Al4Pt2CoTa in P4/mmm, tetragonal by r²SCAN (remark: doubtful: it includes the strain energy of another functional's geometry) -> formation energy from the elements -0.58 eV atom⁻¹
InAlW2O8 in Cm, monoclinic by LAK (remark: doubtful: it includes the strain energy of another functional's geometry) -> formation energy from the elements -2.45 eV atom⁻¹
VZrS4 in P-3m1, trigonal by r2SCAN+D3(BJ)-ATM -> formation energy from the elements -1.41 eV atom⁻¹
Co7W in Fm-3m, cubic by rVV10 -> formation energy from the elements 0.05 eV atom⁻¹
Cu3Ni4Co in Cmmm, orthorhombic by PET-OMat-S (machine-learned potential) -> formation energy from the elements 0.06 eV atom⁻¹
Fe3ScB2 in P6/mmm, hexagonal by PET-OMat-S (machine-learned potential) -> formation energy from the elements -0.43 eV atom⁻¹
ZnAgSc2 in Pmma, orthorhombic by optB88-vdW (remark: doubtful: it includes the strain energy of another functional's geometry) -> formation energy from the elements -0.39 eV atom⁻¹
Ge3Se in Cmcm by GGA-PBEsol -> formation energy from the elements 0.14 eV atom⁻¹
In4Pd2Sc3 in P-6, hexagonal by RPA@r2SCAN -> formation energy from the elements -0.69 eV atom⁻¹
ZnNi6Hf in P-6m2, hexagonal by r²SCAN -> formation energy from the elements -0.24 eV atom⁻¹
GaCd2LiS4 in I-4, tetragonal by GGA-PBEsol -> formation energy from the elements -0.83 eV atom⁻¹
Ca6SO2Cl6 in P-31m, trigonal by HSE06+D3(BJ) -> formation energy from the elements -2.68 eV atom⁻¹
PdRuGe2Si2 in R-3m, rhombohedral by r²SCAN -> formation energy from the elements -0.12 eV atom⁻¹
Cd3CaSe2Te2 in P3m1, trigonal by MS0 -> formation energy from the elements -0.74 eV atom⁻¹
PdCa2H4 in I4/mmm, tetragonal by DFT-LDA -> formation energy from the elements -0.70 eV atom⁻¹
SnHg2STeSe in Cmcm, orthorhombic by r²SCAN -> formation energy from the elements -0.18 eV atom⁻¹
In2Al6N4Sb3As in Cm by HSE (remark: doubtful: it includes the strain energy of another functional's geometry) -> formation energy from the elements -0.38 eV atom⁻¹
CrPt2Ni in I-4m2 by r²SCAN (remark: doubtful) -> formation energy from the elements -0.24 eV atom⁻¹
BiCrTe2 in R-3m, rhombohedral by r2SCAN+rVV10 (remark: doubtful: it includes the strain energy of another functional's geometry) -> formation energy from the elements -0.24 eV atom⁻¹
WMnP2 in P63/mmc, hexagonal by r2SCAN-L (remark: doubtful) -> formation energy from the elements -0.49 eV atom⁻¹
Sn3Rh7 in C2/m, monoclinic by MACE-MPA-0 (machine-learned potential) -> formation energy from the elements -0.32 eV atom⁻¹
Ti2PSn in P63/mmc, hexagonal by DFT-LDA -> formation energy from the elements -0.90 eV atom⁻¹
Ca2Cs2PAs in P4mm, tetragonal by DFT-LDA -> formation energy from the elements -1.02 eV atom⁻¹
Ag2ZnSiSSe3 in Cm by HSE (remark: doubtful: it includes the strain energy of another functional's geometry) -> formation energy from the elements -0.49 eV atom⁻¹
Ti2ZrMoTe8 in P2/m by rVV10 -> formation energy from the elements -0.51 eV atom⁻¹
AgTcF6 in R-3, rhombohedral by PET-MAD-S 1.6 (machine-learned potential) -> formation energy from the elements -1.95 eV atom⁻¹
MnScGe in P4/nmm, tetragonal by r²SCAN -> formation energy from the elements -0.68 eV atom⁻¹
RuNaO3 in R-3m, rhombohedral by r²SCAN -> formation energy from the elements -1.29 eV atom⁻¹
ZnMgCu7Ca3 in R-3m, rhombohedral, ordered, space group R-3m, 0% unlike pairs by r²SCAN -> formation energy from the elements -0.10 eV atom⁻¹
AuRuF6 in R-3m, rhombohedral by WC (remark: doubtful: it includes the strain energy of another functional's geometry) -> formation energy from the elements -1.35 eV atom⁻¹
SrCF in C2/m, monoclinic by MS2 (remark: doubtful: it includes the strain energy of another functional's geometry) -> formation energy from the elements -1.96 eV atom⁻¹
PdPt2Ni2Ru in P4/mmm, tetragonal by GGA-PBEsol -> formation energy from the elements 0.00 eV atom⁻¹